First-principles data

Formula & Case & Method & Remark & Result \\
\hline
InGaZnO$_4$ in a low-density amorphous state at 4.75 g/cm³ & O atom (neighbours Ga at 1.88 Å (which has 4 O), In at 2.14 Å (5 O), In at 2.19 Å (5 O)), defect-free quenched configuration #4, spectral broadening 1 eV, measured ZnO peak used as the energy calibration standard & r²SCAN with a full core hole & such values missed their lab check; a learned potential made the glass & leading-edge position of the O K-edge XAS at σ$_{abs}$ = 0.25 Mb 531.62 eV; centre of gravity of the oxygen K-edge X-ray absorption spectrum over 528–548 eV 538.36 eV; energy of the 1st of 5 peaks in the oxygen K-edge X-ray absorption spectrum 534.1 eV; hν at the 2nd of 5 O K-edge absorption maxima 536.5 eV; energy of the 3rd of 5 peaks in the O K-edge XAS spectrum 538.7 eV; photon energy of the 4th of 5 absorption maxima at the oxygen K edge 540.9 eV \\
amorphous In-Ga-Zn oxide (In:Ga:Zn = 1:1:4) & O atom (of a hydroxyl; neighbours Zn at 2.01 Å (which has 4 O), Zn at 2.09 Å (5 O), In at 2.21 Å (6 O); H at 0.974 Å; 0.97 Å from the defect) at interstitial H (charge +1; as a hydroxyl; nearest metals Zn at 2.3 Å, Zn at 2.5 Å, Zn at 2.5 Å, In at 2.6 Å and Ga at 2.7 Å), 1 eV broadening, energy scale calibrated to ZnO's measured peak & LAK with a full core hole on r²SCAN geometries & such values missed their lab check; a learned potential made the glass & leading-edge position of the O K-edge XAS at σ$_{abs}$ = 0.25 Mb 533.81 eV; centre of gravity of the oxygen K-edge X-ray absorption spectrum over 528–548 eV 539.45 eV; energy of the 1st of 2 peaks in the oxygen K-edge X-ray absorption spectrum 536.0 eV; hν at the 2nd of 2 O K-edge absorption maxima 545.0 eV \\